## Zr2Pd9Ga (space group P4/mmm)
r²SCAN results
mean ε2 over 800–2500 nm (interband only, no Drude term): 20

## LaRh3 (space group P6_3/mmc)
r²SCAN results
volume-normalized absorption cross section of a small nanosphere in water (400–700 nm): 13 μm²/μm³
volume-normalized absorption cross section of a small nanosphere in water (700–1350 nm): 3.4 μm²/μm³

## Au2La6NNi (space group P2_1/c)
r²SCAN results
electric field gradient (EFG) Vzz at nickel nuclei: -4.92 ×10²¹ V/m²
EFG asymmetry (Ni): 0.16
size of the Ni NMR quadrupolar coupling CQ: 19.3 MHz
frequency of the uppermost Ni NQR line: 9.68 MHz
electric field gradient (EFG) Vzz at nitrogen nuclei: 0.44 ×10²¹ V/m²
EFG asymmetry (N): 0.68

## Ni7CuZn4 (space group P-1)
r²SCAN results
net magnetization: 0.12 T
spin polarization at the Fermi level: -31 %

## NbO12Pa3Tl4 (space group Im-3m)
r²SCAN results
electric field gradient (EFG) Vzz at thallium nuclei: -2.69 ×10²¹ V/m²
EFG asymmetry (Tl): 0.00
electric field gradient (EFG) Vzz at protactinium nuclei: 11.1 ×10²¹ V/m²
EFG asymmetry (Pa): 0.00
electric field gradient (EFG) Vzz at niobium nuclei: 0.00 ×10²¹ V/m²

## AgCuSe4Sn2 (space group Fmm2)
r2SCAN+rVV10 results
electric field gradient (EFG) Vzz at tin nuclei: -3.58 ×10²¹ V/m²
EFG asymmetry (Sn): 0.89

## Cs4RbKBi2 (space group P-6m2)
r2SCAN+rVV10 results
energy above the convex hull: 15 meV/atom
crystal binding energy relative to isolated atoms: 1.77 eV atom⁻¹
density: 4.22 g/cm3
formation enthalpy with spin-orbit coupling: -0.521 eV atom⁻¹

## LaO6SbTi (space group P-31c)
r²SCAN results
average volume of lanthanum atoms by Bader partitioning: 19.3 Å^3
average volume of titanium atoms by Bader partitioning: 6.8 Å^3
average volume of antimony atoms by Bader partitioning: 8.9 Å^3
average volume of oxygen atoms by Bader partitioning: 14.6 Å^3

## K2ThTe3O12 (space group Pnma)
r²SCAN results
closest Te–O contact distance: 1.85 Å
closest Th–O contact distance: 2.34 Å
closest K–O contact distance: 2.58 Å

## La3Ni4Zn2 (space group C2/m)
r²SCAN results
CIELAB lightness: 79
a*: 0.00
b*: 0.00
chroma in the CIE L*a*b* colour space: 1

## tetragonal F6KSb (space group P4_2/mcm)
r²SCAN results
electric field gradient (EFG) Vzz at potassium nuclei: 0.44 ×10²¹ V/m²
EFG asymmetry (K): 0.00
size of the K NMR quadrupolar coupling CQ: 0.640 MHz
frequency of the uppermost K NQR line: 0.320 MHz
electric field gradient (EFG) Vzz at antimony nuclei: -1.12 ×10²¹ V/m²
EFG asymmetry (Sb): 0.34

## Ta2AuAl (space group Pmmm)
r²SCAN results
Im ε_inter at ħω = 0.5 eV: 62
Im ε_inter at ħω = 0.75 eV: 53
Im ε_inter at ħω = 1 eV: 38
Im ε_inter at ħω = 1.25 eV: 28
Im ε_inter at ħω = 1.5 eV: 26
Im ε_inter at ħω = 2 eV: 20

## InIrO8Sc2 (space group Cmmm)
r²SCAN results
electric field gradient (EFG) Vzz at scandium nuclei: -2.41 ×10²¹ V/m²
EFG asymmetry (Sc): 0.06
size of the Sc NMR quadrupolar coupling CQ: 12.8 MHz
frequency of the uppermost Sc NQR line: 2.75 MHz
electric field gradient (EFG) Vzz at indium nuclei: -22.8 ×10²¹ V/m²
EFG asymmetry (In): 0.61

## Cl8Fe2MnRb (space group C2/m)
r2SCAN+U+rVV10 results
ΔEf: -1.39 eV atom⁻¹

## AlNi4Y (space group Cmmm)
r²SCAN results
elastic stiffness C44: 56.1 GPa
elastic stiffness C55: 95.9 GPa
elastic stiffness C66: 60.5 GPa

## Au2Cu2Ti (space group C2/m)
r²SCAN results
cell volume per atom: 14.7 Å^3/atom

## Na4O4Si (space group P-1)
r2SCAN+SOC results
SOC-induced valence-band spin splitting: 0.00 meV
valence-band spin-splitting strength αv: 0.00 eV Å
conduction-band spin splitting: 0.00 meV
spin-splitting parameter α of the conduction band: 0.00 eV Å

## CuInSe3Ti (space group Cmcm)
r²SCAN results
volume-normalized absorption cross section of a small nanosphere in water (400–700 nm): 15 μm²/μm³
volume-normalized absorption cross section of a small nanosphere in water (700–1350 nm): 4.1 μm²/μm³

## Sc3Hf4NbN8 (space group R-3m)
r²SCAN results
Sc 3d orbital occupancy per atom: 1.6
barycentre of the filled part of the Sc 3d band referenced to the Fermi energy: -4.25 eV
Hf 5d orbital occupancy per atom: 2.3
barycentre of the filled part of the Hf 5d band referenced to the Fermi energy: -4.99 eV
Nb 4d orbital occupancy per atom: 3.6
barycentre of the filled part of the Nb 4d band referenced to the Fermi energy: -3.55 eV

## Mo2W (space group C2/m)
r²SCAN results
reflectance at 450 nm: 59 %
reflectance at 550 nm: 57 %
reflectance at 633 nm: 58 %
reflectance at 650 nm: 58 %

## CuGa2Zn (space group P2_1/m)
r²SCAN results
ΔEf: 0.01 eV atom⁻¹

## Li2HgBr4 (space group I-4)
r2SCAN+SOC results
valence-band spin-orbit splitting ΔSO: 0.43 eV
SOC-induced valence-band spin splitting: 0.00 meV
conduction-band spin splitting: 0.00 meV

## Dy3PaRb3S8 (space group R-3m)
r2SCAN+rVV10 results
S 3p orbital occupancy per atom: 4.8
mean energy of the filled sulfur 3p states measured from the valence band edge: -3.51 eV

## BaIrTi (space group P4/nmm)
r²SCAN results
bandgap calculated with spin–orbit coupling (SOC): 0.00 eV

## Cu2GeHgS2Se2 (space group C2)
r²SCAN results
energy above the convex hull: 19 meV/atom
crystal binding energy relative to isolated atoms: 3.22 eV atom⁻¹
density: 6.01 g/cm3
formation enthalpy with spin-orbit coupling: -0.339 eV atom⁻¹

## NiPdSn4 (space group P4/mmm)
r²SCAN results
position of the reflectivity dip: 390 nm
reflectance at the dip: 55 %

## La5PtTe4 (space group I4/mmm)
r2SCAN+rVV10 results
resistivity × MFP, worst axis: 50.4 ×10⁻¹⁶ Ω m²

## beta-O7Si2Y2 (space group C2/m)
r²SCAN results
average volume of yttrium atoms by Bader partitioning: 13.0 Å^3
average volume of silicon atoms by Bader partitioning: 2.8 Å^3
average volume of oxygen atoms by Bader partitioning: 16.0 Å^3

## LiMn2O2(PO4)2 (space group P1)
r2SCAN+U results
ΔEf: -2.09 eV atom⁻¹

## Ge4La2Pd3Ru (space group P-4m2)
r²SCAN results
bulk modulus B: 125 GPa

## CoRbRhS3 (space group P2_1/m)
r²SCAN results
me* (DOS): 4.9 mₑ
effective DOS Nc (T = 300 K): 2.7e+20 per cm³
separation between the lowest conduction band and the next one of the same spin: 0.12 eV
effective mass of a hole (m*h): 4.5 mₑ
hole DOS mass mdh: 7.2 mₑ
NV (300 K): 4.9e+20 per cm³

## Fr2KCrH6 (space group Fm-3m)
r2SCAN shifted to the HSE06 gap results
refractive index in the long-wavelength limit: 1.80
ε∞: 3.23
refractive index at 589 nm: 1.84
Abbe value: 28
direct optical absorption onset E_onset at 1 μm⁻¹: 4.91 eV
calculated E_onset − Eg: 0.27 eV